{"compound": "ScPdCuZn", "space_group": "F-43m", "method": "DFT-r2SCAN", "electrons per atom (filled shells, Sc 3d)": 2.0, "band centre from the Fermi level (filled shells, Sc 3d) [eV]": -2.41, "electrons per atom (filled shells, Pd 4d)": 9.4, "band centre from the Fermi level (filled shells, Pd 4d) [eV]": -3.51, "electrons per atom (filled shells, Cu 3d)": 9.7, "band centre from the Fermi level (filled shells, Cu 3d) [eV]": -3.25}
{"compound": "Cs2AgPu3O12", "space_group": "#166", "method": "DFT-r2SCAN", "magnetisation [T]": 0.036}